- cubic BAs, O interstitial defect, charge state 0, defect concentration 1×10²⁰ cm⁻³, T = 300 K, within the RTA: PBEsol (partly with r2SCAN force constants) + T-matrix and Boltzmann transport (remark: the same calculation in r2SCAN missed its lab check; from a small supercell, whose images affect the defect strongly; rough, as an atom is too loosely held to be harmonic) phonon frequency (below which 50% of the heat is carried) 3.5 THz, phonon mean free path (below which 50% of the heat is carried) 320 nm